gaseous OtBu (name: tert-butoxyl radical) was studied in ωB97X-D3(BJ), where its lowest net charge of one CH3 group from Hirshfeld population analysis equals 0.02 e, its highest net charge on an individual CH3 group from Hirshfeld population analysis equals 0.05 e, its Hirshfeld charge q of the C atom without C–H bonds equals 0.04 e, its O partial atomic charge (Hirshfeld) equals -0.14 e, its minimum stockholder (Hirshfeld) spin population summed over the atoms of one CH3 group equals 0.02 and its highest spin population of a single CH3 unit from Hirshfeld analysis equals 0.09.

Within rev-vdW-DF2, the reaction Ni(tmeda)Cl* → Ni(tmeda)* + Cl* on Al/Ni-terminated NiAl(110) (tmeda: tetramethylethylenediamine) (remark: this method puts whole depositions too far uphill) is found to have a ΔrE for separately adsorbed species of 0.12 eV.

Within rev-vdW-DF2 on r2SCAN+rVV10 geometries, one H2 molecule in SiO2 glass (deepest energy well in a single cell, centered 3.04 Å from the closest atom of the undisturbed matrix, with a closest contact of 2.75 Å between H and O) (remark: not checked against measurements; a learned potential made the glass) is found to have a binding energy of the dissolved species in the host (free gas as zero, negative if bound) of -0.15 eV.

gaseous GeCl(NMe2)3 was studied in PBE0-D3(BJ), where its Ge-L bond length (L bound through Cl) equals 2.191 Å, its r_min(Ge–N), centre to ligand equals 1.805 Å, its longest Ge–N coordination distance at the Ge center equals 1.818 Å, its intrinsic atomic orbital charge on the central Ge equals 1.25 e and its net Bader charge on the Ge center equals 2.14 e.

an isolated neutral Ne–Ag atom pair (head-on impact, CM-frame energies, lowest electronic state obtained) was studied in scalar-relativistic MP2 (remark: not checked against measurements), where its distance of closest approach at 1 eV equals 2.046 Å, its distance of closest approach at 3 eV equals 1.751 Å, its distance of closest approach at 10 eV equals 1.462 Å, its distance of closest approach at 30 eV equals 1.217 Å, its distance of closest approach at 100 eV equals 0.946 Å and its distance of closest approach at 300 eV equals 0.706 Å.

An O atom (neighbours Zn at 2.05 Å (which has 4 O), In at 2.15 Å (6 O), In at 2.21 Å (5 O), In at 2.27 Å (6 O); 2.4 Å from the defect) at an O vacancy (charge +2; the missing O was bonded to 4 In; nearest metals In at 2.2 Å, In at 2.4 Å, In at 2.4 Å, In at 2.4 Å and Zn at 3.6 Å) in amorphous phase of In-Ga-Zn-O with 5:1:3 cation stoichiometry (1 eV broadening applied, energy calibrant: measured ZnO peak) was studied in LAK with a full core hole on r2SCAN geometries (remark: not checked against measurements; a learned potential made the glass), where its peak absorption cross section at the oxygen K edge (1st peak out of 3) equals 1.06 Mb, its maximum cross-section σ_max of O K-edge absorption peak 2 of 3 equals 0.79 Mb and its maximum cross-section of the 3rd of 3 peaks in the O K-edge absorption spectrum equals 0.34 Mb.

Within transition-state theory on rev-vdW-DF2//r2SCAN+rVV10, the reaction O-H* + HfCp2Cl2 → O-Hf(C5H5)Cl2* + CpH (HfCp2Cl2 = dichlorobis(cyclopentadienyl)hafnium) at a full inhibitor layer of acetic acid (bound by AcOH + OH* → C2H3O2* + H2O; 6.7 per nm²), less one molecule per cell, on amorphous HfO2 with 6.7×10¹⁴ OH/cm² (A = 1.19 nm², P = 10 Pa) (remark: not checked against measurements; a surface atom is drawn up, over an unknown barrier; from a constrained structure, not a true saddle; one patch of a glass that a learned potential made; the true top may be higher; with estimated vibrations) is found to have a kB T² d ln k/dT for the reaction from the adsorbed state at 250 °C of 1.62 eV, a lg(k/s⁻¹) for the reaction starting from the adsorbed state, 250 °C of -4.0, a log10 of the back-reaction rate constant in s⁻¹ at 250 °C of -3.7 and a log10 γ (γ = reaction probability per collision) at 250 °C of -16.2.

Within DFT (r2SCAN), an In atom (bonded to 6 O; 3.84 Å from the defect) at an O vacancy (charge 0; the missing O was bonded to 1 In and 2 Ga; nearest metals Ga at 1.6 Å, Ga at 1.9 Å, In at 2.0 Å, Ga at 3.2 Å and In at 3.2 Å) in a-InGaO (In:Ga = 3:1) (remark: not checked against measurements; a learned potential made the glass; with the core hole its sign may differ) is found to have an In 1s XPS binding energy shift (initial-state approximation) referenced to the mean of all In sites in the defect-free film of -0.08 eV and an initial-state In 1s core-level shift (CLS) from the same atom's binding energy in the pristine structure of -0.05 eV.

Within PBE0-D3(BJ)//ωB97X-D3(BJ), gaseous Cu(O2CH)2 (name: bis(formato)copper) (remark: not checked against measurements) is found to have a vertical ionization energy of 10.35 eV and an IE_ad of 9.86 eV.

the reaction Si3H8* → SiH3SiHSiH3* + H* on Si-terminated C54-TiSi2(111) precovered with 8.8 Si per nm² (1.36 nm² cell) was studied in optB88-vdW//rev-vdW-DF2 (remark: the same calculation in rev-vdW-DF2 missed its lab check on clean surfaces' barriers; the clean surface was searched harder than the layer; it binds differently on the clean surface; the clean surface's value is doubtful), where its transition-state energy relative to that on the clean surface, both referenced to the gas phase equals 0.96 eV.

the reaction cyclo[C(CHCH2)CHCHCHCH]* → cyclo[C(CHCH)CHCHCHCH]* + H* on Ru(0001) was studied in rev-vdW-DF2, where its carbon-hydrogen distance in the activated complex (bond being broken) equals 1.59 Å, its rigid-slab imaginary frequency at the first-order saddle point, given as a positive number equals 830 cm⁻¹, its Bader charge on the adsorbate in the transition state (net) equals -0.71 e and its ZPE(TS) − ZPE(reactant state) equals -0.15 eV.

gaseous In(SH)3 (name: tris(sulfanyl)indium) was studied in ωB97X-D3(BJ), where its zero point energy (ZPE) equals 0.767 eV, its minimum harmonic frequency ω_min equals 81 cm⁻¹ and its highest harmonic vibrational frequency equals 2754 cm⁻¹.

gaseous Mo(iPrCp)⁺ (triplet, rearranged, cation of: (isopropylcyclopentadienyl)molybdenum) was studied in PBE0-D3(BJ)//ωB97X-D3(BJ), where its electronic spin-state splitting E_quintet − E_triplet equals 0.20 eV.

gaseous Co(MeCp)⁺ (quartet, cation of: (methylcyclopentadienyl)cobalt) was studied in PBE0-D3(BJ)//ωB97X-D3(BJ) (remark: the doublet is spin-contaminated, so the true gap may differ much), where its Eel(doublet) − Eel(quartet) equals 0.45 eV.

the reaction MoF* + H* → Mo* + HF* on Mo/N-terminated β-Mo2N(001) was studied in harmonic transition-state theory on r2SCAN+rVV10//rev-vdW-DF2 (remark: the same calculation in rev-vdW-DF2 missed its lab check on barriers; the saddle is only one stage's, and another may be higher; DFT didn't follow the whole path), where its log₁₀(k1/s⁻¹), forward step, per site with θ = 1 for each adsorbed reactant, T = 200 °C equals -14.2, its log₁₀(k1/s⁻¹), forward step, per site with θ = 1 for each adsorbed reactant, T = 300 °C equals -9.3, its log₁₀(k1/s⁻¹), forward step, per site with θ = 1 for each adsorbed reactant, T = 400 °C equals -5.9 and its common logarithm of the rate constant of the back reaction in s⁻¹ per site, at 300 °C and unit coverages equals 10.9.

Within harmonic transition-state theory on rev-vdW-DF2, Cl transfer from TiCpCl3* to Al(CH3)2* giving TiCpCl2* and Al(CH3)2Cl* on Al-terminated γ-TiAl(110) (remark: this method missed its lab check on barriers; only an estimate, as no saddle converged) is found to have a log₁₀(k1/s⁻¹), forward step, per site with θ = 1 for each adsorbed reactant, T = 200 °C of 11.1, a log₁₀(k1/s⁻¹), forward step, per site with θ = 1 for each adsorbed reactant, T = 300 °C of 11.0, a log₁₀(k1/s⁻¹), forward step, per site with θ = 1 for each adsorbed reactant, T = 400 °C of 11.0 and a common logarithm of the rate constant of the back reaction in s⁻¹ per site, at 300 °C and unit coverages of 2.4.

Within r2SCAN+rVV10, rutile TiO2 with 2 Al for Ti and 1 O vacancy in 16 formula units (lowest arrangement found, (100) film at +1% biaxial strain, space group P1, the ideal rutile cell's axes) (remark: not checked against measurements; the rutile cell can't hold a distortion that may lower it; undoped rutile TiO2 comes out much too soft; includes local shifts around the defects) is found to have an average Ti polar off-centering along a of 0.034 Å, a b component of the average Ti polar displacement of 0.035 Å and a site-averaged Ti polar displacement δc of 0.032 Å.

Within r2SCAN+rVV10, a free-standing (111) film of 5 cation layers cut from cubic P-43m ZrO2 (with 2 × (O replaced by 2 F) on each face per 45 Å² cell) (remark: not checked against measurements; the film left that phase as it relaxed, and what it became depends on the search) is found to have an average bond length in cation layer 1 from the surface (averaged over both surfaces) of 2.086 Å, an average bond length in cation layer 2 from the surface (averaged over both surfaces) of 2.139 Å and an average bond length in cation layer 3 from the surface (averaged over both surfaces) of 2.144 Å.

gaseous SnH3Et (name: ethyltrihydridotin) was studied in B2GP-PLYP-D3(BJ)//ωB97X-D3(BJ) (remark: not checked against measurements; the ion is at best metastable), where its electron affinity (adiabatic) equals -0.66 eV and its vertical detachment energy of the anion equals 0.84 eV.

Sb segregated at the Σ5 (210)[001] symmetric tilt grain boundary in fcc Cu (preferred segregation site, areal solute density 1/0.86 nm⁻²) was studied in DFT (r2SCAN), where its smallest Sb-Cu spacing around the Sb solute equals 2.69 Å, its Bader partial charge of the Sb impurity atom equals 0.07 e and its atomic volume of the Sb solute (Voronoi) equals 14.7 Å³.

Within r2SCAN+rVV10, EtI adsorbed on hydroxylated α-Al2O3(0001), with 15.3 bridging OH per nm² (non-dissociative adsorption, θ = 0.73 nm⁻²) is found to have a Bader charge on the adsorbate (net, positive for electron loss) of 0.02 e and an adsorption-induced vacuum level shift of 0.09 eV.

Within scalar-relativistic PBE0, an isolated neutral B–Mo atom pair (head-on impact, CM-frame energies, lowest electronic state obtained) (remark: not checked against measurements) is found to have a distance of closest approach at 1000 eV of 0.3789 Å and a distance of closest approach at 3000 eV of 0.2359 Å.

Within HSE06 on r2SCAN geometries, an In atom (bonded to 6 O; 3.64 Å from the defect) at interstitial H (charge -1; as H on metal; nearest metals In at 1.8 Å, In at 1.9 Å, In at 2.6 Å, Zn at 3.2 Å and In at 3.6 Å) in amorphous InGaZnO4 quenched at 270 K/ps (remark: such values missed their lab check, which had only other elements; a learned potential made the glass; usually not the lowest form at this charge) is found to have a ¹¹⁵In C_Q of -126 MHz.

Substitutional nitrogen on the selenium site (N_Se) in 2H-WSe2 (dopant-favourable growth limit, (Δμ_N, Δμ_Se) = (-1.03, -0.9) eV with respect to the elements) was studied in r2SCAN+rVV10 with HSE06 band edges (remark: not checked against measurements), where its ΔEf(q = 0) with the Fermi energy at the VBM equals 1.52 eV, its ΔEf(q = -1) with the Fermi energy at the VBM equals 1.80 eV and its formation energy (EF = Eg/2) equals 1.05 eV.